Simulation summary

HSE12s run on Cr2Rh3Zn (P4/mmm), (101) surface, 5.7 Å film (remark: doubtful: the cells may be in different spin or electronic states, so their differences needn't come from the stated change) finished: magnetic moment = 1.31 μ_B/atom
r²SCAN run on HfZr₂Ti₃Sn₃ (#38) finished: cell volume per atom = 20.7 Å³/atom
HISS run on CdGaBiTe (Cm) finished: cell volume per atom = 32.9 Å³/atom
r²SCAN run on (110)-oriented CoNiCuAl surface (#216), 7.9 Å thick film finished: D(E) averaged from about 0.2 eV below to about 0.2 eV above EF = 0.516 states/eV per atom, spin polarization ratio near the Fermi energy = -20.59 %, maximum atom-resolved spin moment = 1.576 μ_B
HSE run on LaPd8Cu4 (C2/m), neutral Pd vacancy (14-fold site), 26-atom cell, from the pure elements (remark: doubtful: it includes the strain energy of another functional's geometry) finished: energy of formation = 1.44 eV
PET-OMat-S (machine-learned potential) run on LN-type ZnSnO₃, Pd substitutional on Zn (PdZn), 1 in every 8 substituted finished: substitution energy = 3.35 eV
DFT-LDA run on RuNi2Cu (P-6m2), (11-20) surface, 7.7 Å film finished: D(E) averaged from about 0.2 eV below to about 0.2 eV above EF = 1.489 states/eV per atom
r2SCAN+rVV10 run on PoSbBr (P3m1), Sc substituting for Po, 1 in 9 finished: total spin magnetic moment of the cell = 1 μ_B, maximum atom-resolved spin moment = 0.096 μ_B
HSE run on Na₂H₄AlO₄Cl (#129) finished: calculated largest energy gap near the Fermi level = 6.449 eV, calculated highest occupied to lowest unoccupied eigenvalue gap = 6.449 eV
r²SCAN run on La2Pd4GaAl3 (C222), K substituting for La, 1 in 6 finished: lattice parameter a = 6.315 angstrom, length of lattice vector b = 6.274 angstrom, c-axis lattice parameter = 9.976 angstrom, average nearest-neighbor distance at the 18-coordinate dopant site = 3.420 angstrom, change in average atomic volume = 0.366 %
PBEsol+DMFT run on (010)-oriented MnCu₂Zn₆ surface (#12), 5.7 Å thick film (remark: not the ground state) finished: calculated energy band gap = 0.00 eV
GAM run on β-Nb2C (P-31m), (11-20) surface, 10.8 Å film finished: calculated energy band gap = 0.00 eV [observed: bulk NbC0.5 (alloy, orthorhombic): band gap = 0 eV (a metal, no gap)]
r2SCAN+SOC run on (001)-oriented CaIn₃Bi₂ surface (#15), 13.2 Å thick film finished: calculated energy band gap = 0.00 eV
r²SCAN run on (112̄0)-oriented MgVN₂ surface (#166), 7.2 Å thick film finished: nearest-neighbor distance averaged over all atoms = 1.962 angstrom, separation of the film's two opposite outermost atomic planes = 5.929 angstrom, shortest interatomic distance d_min = 1.849 angstrom
SCAN+rVV10 run on Co₃Ni₅ (#10) finished: D(E) averaged from about 0.4 eV below to about 0.4 eV above EF = 0.891 states/eV per atom, spin polarization ratio near the Fermi energy = -69.63 %, maximum atom-resolved spin moment = 1.968 μ_B
DFT-LDA run on VCo₈ (#139) (remark: doubtful) finished: D(E) averaged from about 0.4 eV below to about 0.4 eV above EF = 1.364 states/eV per atom, spin polarization ratio near the Fermi energy = -43.54 %, maximum atom-resolved spin moment = 1.288 μ_B